Relaxed structures from a DFT study of interstitial F at the In core of the 90° Shockley partial in InP (F-43m)

They can include metastable forms and reference structures, such as a clean host or a free molecule. Learned potentials proposed many of the starting structures, and made any amorphous part.

The defect in the dipole's cell (FIn288P288, charge +3), relaxed in r2SCAN:
577
Lattice="20.4103 -20.5032 0.021 22.9027 20.5032 -0.0398 0 0 16.707" pbc="T T T"
In 23.593 -16.646 0.022
P 16.276 -14.093 0.013
P 23.5 -14.091 0.011
In 18.693 -13.239 0.01
In 25.87 -13.173 0.021
P 11.413 -10.674 0.025
P 25.865 -10.632 0.007
In 13.84 -9.82 0.008
In 21.085 -9.823 0.005
In 28.268 -9.799 0.003
P 28.3 -7.251 0.005
In 8.943 -6.392 0.02
In 23.544 -6.394 -0.001
In 30.701 -6.42 0.024
P 30.781 -3.858 0.009
P 37.694 -3.923 0
P 8.848 -3.826 0.019
In 3.96 -2.988 0.012
In 1.109 0.432 -0.001
P 36.876 2.936 -0.005
P 22.081 2.996 -0.012
P 15.018 3.114 0.001
In 10.285 3.942 -0.006
In 17.397 3.922 0.001
In 24.5 3.874 -0.014
P 24.6 6.427 -0.006
P 31.879 6.359 0.04
P 17.446 6.457 0.008
In 34.302 7.243 -0.005
In 12.656 7.286 -0.01
In 19.841 7.297 -0.003
In 27.021 7.268 0
P 12.647 9.816 -0.008
P 19.842 9.843 0.004
P 27.05 9.83 -0.005
In 15.045 10.646 0.037
In 22.239 10.701 -0.008
In 29.468 10.677 0.009
P 29.434 13.244 -0.013
P 22.182 13.257 -0.015
In 17.393 14.035 -0.002
In 24.586 14.105 -0.019
In 19.639 17.498 -0.03
P 3.549 -0.444 0.07
In 8.177 0.495 0.058
In 31.865 3.78 0.113
P 15.006 13.188 0.09
In 14.559 0.606 0.193
In 33.184 -3.082 0.289
P 33.933 -0.612 0.902
In 12.07 0.6 1.504
P 36.005 -0.626 1.741
In 12.67 -6.321 2.045
P 12.759 -3.731 1.957
P 30.048 -0.493 2.004
P 22.971 -0.429 2.042
In 40.856 0.45 2.041
In 25.41 0.453 1.984
P 11.434 3.04 2.046
In 13.79 3.971 2.048
In 9.051 7.312 2.046
P 22.86 20.062 2.049
P 17.622 -17.507 2.093
In 20.027 -16.645 2.101
P 19.906 -14.092 2.097
P 27.076 -14.045 2.082
In 15.024 -13.274 2.102
In 22.307 -13.234 2.1
P 15.033 -10.693 2.102
P 22.28 -10.679 2.092
P 29.444 -10.659 2.085
In 31.853 -9.877 2.093
In 10.211 -9.776 2.118
In 17.46 -9.835 2.095
In 24.674 -9.805 2.098
P 17.519 -7.266 2.094
P 24.716 -7.254 2.089
P 31.842 -7.346 2.095
P 10.23 -7.184 2.104
In 19.946 -6.413 2.089
In 27.116 -6.411 2.089
P 20.104 -3.851 2.088
P 27.224 -3.855 2.075
P 5.224 -3.817 2.109
In 36.513 -3.138 2.103
In 22.53 -2.967 2.076
In 29.622 -3.033 2.094
In 7.641 -2.923 2.141
In 15.285 -2.942 2.05
P 15.931 -0.453 2.076
In 4.785 0.442 2.139
In 18.302 0.438 2.08
P 4.385 2.982 2.077
P 18.521 2.989 2.08
P 25.711 2.999 2.062
In 35.54 3.718 2.08
In 28.168 3.829 2.073
In 6.731 3.919 2.063
In 20.918 3.868 2.08
P 35.503 6.315 2.071
P 21.009 6.42 2.085
P 28.241 6.396 2.082
P 13.844 6.494 2.088
In 30.675 7.236 2.133
In 16.252 7.285 2.093
In 23.412 7.289 2.084
P 16.247 9.822 2.118
P 23.437 9.846 2.082
P 30.702 9.82 2.097
In 18.64 10.675 2.094
In 25.847 10.7 2.083
P 18.586 13.223 2.095
P 25.811 13.263 2.073
In 20.973 14.092 2.077
In 28.224 14.121 2.08
P 20.84 16.647 2.058
In 23.225 17.514 2.051
In 34.224 -6.528 2.225
P 7.252 -0.374 2.249
P 33.03 2.885 2.251
P 34.164 -3.993 2.412
In 32.351 0.418 2.651
P 12.345 -0.422 3.885
P 39.56 -0.438 4.048
In 28.833 0.433 4.039
In 37.079 0.428 3.988
In 11.634 -2.895 4.103
P 26.446 -0.434 4.13
In 14.737 0.429 4.119
P 14.941 2.986 4.109
P 36.845 2.971 4.15
In 39.281 3.838 4.131
In 17.332 3.856 4.149
In 10.25 3.978 4.118
P 10.252 6.506 4.13
P 24.441 16.652 4.143
In 19.636 17.528 4.133
P 21.227 -17.517 4.186
In 23.618 -16.651 4.191
P 16.27 -14.106 4.184
P 23.502 -14.101 4.186
In 18.687 -13.246 4.182
In 25.888 -13.232 4.184
P 11.417 -10.683 4.198
P 18.672 -10.686 4.18
P 25.848 -10.686 4.181
In 28.243 -9.856 4.179
In 13.829 -9.779 4.18
In 21.084 -9.829 4.179
P 21.138 -7.27 4.175
P 28.245 -7.319 4.178
P 13.858 -7.188 4.165
In 30.658 -6.583 4.191
In 16.312 -6.39 4.175
In 23.541 -6.395 4.174
In 9.025 -6.254 4.192
P 30.639 -4.062 4.167
P 37.702 -3.9 4.205
P 16.438 -3.821 4.173
P 23.685 -3.84 4.166
P 9.066 -3.637 4.194
In 3.937 -2.99 4.186
In 18.911 -2.987 4.17
In 26.093 -2.979 4.162
P 19.416 -0.457 4.177
P 3.568 -0.442 4.189
In 1.148 0.438 4.158
In 21.841 0.446 4.156
P 22.09 2.996 4.165
P 29.356 2.951 4.184
P 7.88 3.1 4.155
In 24.513 3.866 4.155
P 17.414 6.404 4.177
P 24.615 6.426 4.166
P 31.876 6.352 4.245
In 34.306 7.23 4.166
In 12.648 7.319 4.166
In 19.813 7.266 4.169
In 27.036 7.283 4.167
P 12.639 9.848 4.178
P 19.829 9.816 4.177
P 27.077 9.852 4.166
In 15.051 10.631 4.211
In 22.226 10.685 4.171
In 29.499 10.726 4.176
P 22.175 13.241 4.164
P 29.507 13.311 4.159
In 17.394 14.051 4.189
In 24.576 14.095 4.159
In 31.85 3.772 4.335
P 15.025 13.164 4.266
In 8.346 0.586 4.396
In 32.925 -3.119 4.491
P 32.252 -0.631 5.129
In 10.867 0.652 5.647
P 30.174 -0.628 5.95
P 36.123 -0.5 6.136
In 40.802 0.434 6.138
In 29.583 -3.121 6.241
In 18.255 0.438 6.239
In 25.366 0.466 6.248
P 11.421 3.083 6.187
In 13.793 3.912 6.151
In 20.901 3.857 6.248
In 28.131 3.859 6.246
P 13.835 6.445 6.238
In 9.056 7.3 6.232
P 25.802 13.244 6.244
In 20.969 14.095 6.248
In 28.215 14.096 6.241
P 20.83 16.652 6.225
In 23.215 17.519 6.226
P 22.831 20.067 6.174
P 17.593 -17.517 6.262
In 20.005 -16.656 6.265
P 19.894 -14.1 6.272
P 27.08 -14.055 6.283
In 15.066 -13.228 6.272
In 22.297 -13.242 6.269
P 15.049 -10.659 6.262
P 22.272 -10.686 6.27
P 29.447 -10.666 6.269
In 31.851 -9.864 6.294
In 10.212 -9.779 6.284
In 17.475 -9.821 6.267
In 24.666 -9.817 6.263
P 17.527 -7.258 6.256
P 24.703 -7.267 6.265
P 31.843 -7.329 6.303
P 10.226 -7.185 6.278
In 19.953 -6.411 6.262
In 27.106 -6.443 6.27
In 12.66 -6.314 6.274
P 20.106 -3.851 6.253
P 27.189 -3.891 6.262
P 5.205 -3.848 6.261
P 12.723 -3.714 6.293
In 15.24 -3.005 6.288
In 22.534 -2.972 6.256
In 36.505 -3.046 6.276
In 7.614 -2.947 6.256
P 15.786 -0.465 6.252
P 7.048 -0.442 6.346
P 22.953 -0.434 6.262
In 4.657 0.439 6.309
P 4.386 2.989 6.265
P 18.48 2.987 6.25
P 25.689 3.009 6.255
In 35.635 3.842 6.28
In 6.747 3.906 6.259
P 20.996 6.41 6.258
P 28.23 6.418 6.264
P 35.553 6.403 6.256
In 16.236 7.27 6.258
In 23.406 7.275 6.252
In 30.661 7.263 6.309
P 16.24 9.808 6.298
P 23.431 9.832 6.257
P 30.697 9.839 6.272
In 18.636 10.657 6.264
In 25.843 10.683 6.253
P 18.59 13.204 6.267
In 34.235 -6.521 6.37
P 33.216 2.94 6.433
P 34.189 -3.981 6.487
In 33.844 0.465 6.824
P 10.835 -0.337 8.203
In 29.134 0.439 8.191
In 37.36 0.404 8.17
In 25.874 -13.18 8.343
P 13.888 -7.236 8.335
P 16.482 -3.855 8.348
P 23.694 -3.834 8.347
In 18.937 -2.999 8.346
In 26.103 -2.955 8.343
In 11.286 -2.893 8.31
P 19.361 -0.457 8.339
P 39.748 -0.453 8.279
P 26.643 -0.429 8.261
In 1.06 0.432 8.333
In 21.78 0.447 8.333
In 15.099 0.691 8.332
P 36.874 2.935 8.347
P 7.933 3.001 8.336
P 22.068 2.994 8.34
P 29.389 2.979 8.312
P 14.916 3.157 8.326
In 10.265 3.944 8.266
In 17.376 3.912 8.34
In 24.493 3.873 8.34
In 39.285 3.852 8.326
P 24.596 6.425 8.347
P 10.251 6.47 8.322
In 34.303 7.243 8.348
In 12.654 7.269 8.329
In 19.825 7.281 8.348
P 12.648 9.8 8.346
P 27.052 9.831 8.348
In 22.229 10.689 8.344
P 22.173 13.245 8.339
P 29.445 13.254 8.339
In 24.577 14.094 8.331
P 24.444 16.65 8.314
In 19.636 17.495 8.322
P 21.207 -17.517 8.355
In 23.593 -16.642 8.354
P 16.275 -14.093 8.365
P 23.5 -14.089 8.358
In 18.692 -13.238 8.363
P 11.412 -10.673 8.377
P 18.67 -10.676 8.361
P 25.867 -10.638 8.352
In 13.838 -9.814 8.357
In 21.084 -9.823 8.358
In 28.271 -9.81 8.355
P 21.135 -7.262 8.356
P 28.301 -7.26 8.359
In 8.957 -6.37 8.366
In 16.333 -6.421 8.353
In 23.544 -6.394 8.354
In 30.7 -6.423 8.379
P 30.781 -3.86 8.363
P 37.691 -3.927 8.353
P 8.871 -3.796 8.361
In 3.95 -3.002 8.353
P 3.476 -0.467 8.359
In 8.299 0.452 8.358
P 17.416 6.443 8.356
P 31.879 6.359 8.394
In 27.02 7.269 8.354
P 19.829 9.827 8.357
In 15.042 10.639 8.387
In 29.472 10.684 8.362
P 15.004 13.182 8.443
In 17.39 14.031 8.35
In 31.866 3.78 8.467
In 33.184 -3.083 8.643
P 33.934 -0.614 9.257
P 36.006 -0.628 10.097
P 12.726 -3.755 10.317
In 25.393 0.451 10.343
P 17.619 -17.508 10.444
In 20.023 -16.645 10.448
P 19.906 -14.092 10.449
P 27.065 -14.029 10.423
In 22.306 -13.234 10.447
P 22.281 -10.68 10.444
P 29.445 -10.673 10.442
In 31.854 -9.886 10.445
In 24.675 -9.81 10.444
P 31.842 -7.354 10.448
P 24.718 -7.258 10.44
In 19.945 -6.412 10.445
In 27.118 -6.415 10.44
In 12.661 -6.35 10.398
P 27.226 -3.859 10.428
P 20.099 -3.848 10.445
In 15.239 -3.006 10.405
In 22.529 -2.969 10.431
In 29.623 -3.035 10.447
P 15.796 -0.461 10.43
P 30.052 -0.496 10.359
P 7.125 -0.422 10.44
P 22.946 -0.429 10.409
In 4.668 0.431 10.398
In 18.26 0.438 10.433
In 40.844 0.448 10.395
P 4.371 2.983 10.418
P 18.481 2.988 10.43
P 25.705 2.996 10.414
P 11.387 3.123 10.416
In 35.541 3.717 10.434
In 28.163 3.826 10.425
In 6.708 3.945 10.364
In 20.899 3.861 10.428
P 35.504 6.315 10.424
P 20.994 6.413 10.438
P 28.238 6.393 10.435
P 13.825 6.464 10.44
In 9.05 7.297 10.406
In 23.402 7.281 10.436
P 23.429 9.838 10.436
In 18.632 10.665 10.448
In 25.841 10.691 10.435
P 18.58 13.214 10.448
P 25.801 13.252 10.425
In 20.966 14.086 10.43
In 28.215 14.106 10.428
P 20.834 16.641 10.411
In 23.218 17.51 10.401
P 22.844 20.058 10.4
In 15.024 -13.273 10.454
P 15.033 -10.691 10.451
In 10.207 -9.785 10.47
In 17.459 -9.834 10.452
P 17.516 -7.262 10.455
P 10.219 -7.192 10.456
P 5.205 -3.834 10.459
In 36.513 -3.14 10.457
In 7.622 -2.964 10.476
In 11.457 0.622 10.466
In 13.791 3.941 10.476
In 30.672 7.233 10.486
In 16.237 7.271 10.454
P 16.237 9.808 10.471
P 30.698 9.816 10.451
In 34.223 -6.533 10.578
P 33.032 2.885 10.605
P 34.164 -3.998 10.765
In 32.354 0.417 11.005
In 37.082 0.428 12.346
P 12.491 -0.564 12.428
P 39.564 -0.438 12.412
In 28.832 0.431 12.39
P 21.219 -17.52 12.535
In 23.606 -16.65 12.538
P 16.272 -14.106 12.536
P 23.496 -14.101 12.537
In 18.689 -13.248 12.536
In 25.876 -13.225 12.533
P 18.674 -10.688 12.534
P 25.846 -10.681 12.532
In 28.243 -9.857 12.53
In 13.831 -9.789 12.532
In 21.085 -9.831 12.532
P 21.139 -7.272 12.528
P 28.246 -7.321 12.531
P 13.859 -7.198 12.518
In 30.658 -6.584 12.542
In 16.307 -6.379 12.534
In 23.543 -6.4 12.526
In 9.012 -6.285 12.549
P 30.64 -4.064 12.52
P 16.424 -3.799 12.534
P 23.686 -3.845 12.518
P 9.038 -3.659 12.543
In 3.93 -2.992 12.537
In 11.604 -3.027 12.497
In 18.903 -2.979 12.524
In 26.093 -2.982 12.513
P 3.555 -0.44 12.522
P 26.446 -0.437 12.479
In 1.133 0.435 12.506
In 21.776 0.444 12.508
P 29.355 2.95 12.536
P 14.948 3.021 12.524
P 22.074 2.991 12.511
P 36.847 2.97 12.504
P 7.817 3.215 12.525
In 39.284 3.837 12.485
In 17.356 3.872 12.534
In 24.502 3.86 12.503
In 10.238 3.954 12.53
P 17.411 6.415 12.539
P 24.608 6.42 12.517
P 10.234 6.484 12.508
In 34.306 7.227 12.519
In 12.636 7.298 12.53
In 19.815 7.269 12.529
In 27.03 7.277 12.52
P 12.634 9.829 12.53
P 19.827 9.817 12.532
P 27.071 9.846 12.519
In 22.225 10.685 12.525
In 29.493 10.716 12.531
P 22.173 13.24 12.517
P 29.493 13.302 12.514
In 17.391 14.046 12.542
In 24.573 14.094 12.511
P 24.435 16.651 12.495
In 19.635 17.526 12.487
P 11.416 -10.686 12.55
P 37.702 -3.903 12.558
P 19.319 -0.436 12.558
F 9.834 0.541 12.646
In 14.831 0.487 12.579
In 7.732 0.721 12.583
P 31.875 6.35 12.598
In 15.045 10.621 12.568
P 15.022 13.156 12.619
In 31.849 3.771 12.688
In 32.926 -3.12 12.844
P 32.253 -0.632 13.482
P 30.174 -0.628 14.301
In 11.326 0.592 14.338
P 36.124 -0.5 14.492
In 40.817 0.435 14.5
P 22.855 20.073 14.548
P 17.597 -17.517 14.617
In 20.009 -16.658 14.623
P 19.896 -14.103 14.627
P 27.062 -14.014 14.646
In 15.068 -13.23 14.626
In 22.298 -13.245 14.628
P 15.051 -10.662 14.617
P 22.273 -10.689 14.624
P 29.445 -10.658 14.624
In 31.851 -9.862 14.646
In 10.211 -9.788 14.638
In 17.475 -9.819 14.618
In 24.667 -9.819 14.62
P 17.527 -7.254 14.607
P 24.704 -7.269 14.618
P 10.224 -7.194 14.636
In 12.67 -6.351 14.639
In 19.953 -6.408 14.612
In 27.106 -6.441 14.621
P 27.189 -3.89 14.614
P 5.202 -3.84 14.616
P 20.104 -3.849 14.601
In 29.583 -3.121 14.593
In 7.617 -2.963 14.616
In 22.531 -2.973 14.605
In 36.506 -3.046 14.63
P 22.938 -0.433 14.593
In 25.354 0.464 14.588
P 4.36 2.986 14.62
P 18.498 2.985 14.617
P 25.684 3.007 14.602
P 11.441 3.094 14.586
In 35.636 3.842 14.634
In 13.846 3.925 14.63
In 20.909 3.856 14.605
In 28.127 3.856 14.596
P 21.001 6.411 14.613
P 28.227 6.415 14.616
P 35.553 6.402 14.61
P 13.835 6.456 14.604
In 9.05 7.311 14.605
In 16.241 7.274 14.633
In 23.409 7.276 14.606
P 23.432 9.834 14.61
P 30.694 9.834 14.626
In 18.638 10.662 14.621
In 25.844 10.684 14.607
P 18.592 13.208 14.621
P 25.8 13.247 14.598
In 20.972 14.099 14.603
In 28.212 14.099 14.598
P 20.834 16.657 14.58
In 23.219 17.523 14.582
P 31.843 -7.328 14.654
In 34.236 -6.521 14.723
P 12.75 -3.756 14.664
In 15.255 -2.929 14.653
P 7.038 -0.435 14.688
In 4.617 0.431 14.662
In 18.157 0.443 14.672
In 6.689 3.962 14.668
In 30.659 7.259 14.662
P 16.241 9.812 14.654
P 34.19 -3.981 14.84
P 15.695 -0.386 14.778
P 33.216 2.94 14.786
In 33.844 0.466 15.177
P 10.533 -0.483 16.479
In 29.132 0.439 16.54
In 37.363 0.405 16.524
In 11.275 -2.974 16.65
P 39.753 -0.45 16.636
P 26.642 -0.428 16.601
P 21.209 -17.52 16.715
P 18.671 -10.677 16.711
P 21.136 -7.262 16.706
P 13.897 -7.246 16.701
In 16.335 -6.41 16.703
P 16.488 -3.85 16.694
P 23.693 -3.833 16.696
In 18.937 -2.994 16.699
In 26.102 -2.954 16.694
P 19.391 -0.461 16.689
In 21.792 0.45 16.676
P 7.926 3.04 16.692
P 29.388 2.98 16.663
In 39.289 3.851 16.681
P 10.255 6.472 16.676
P 24.455 16.663 16.669
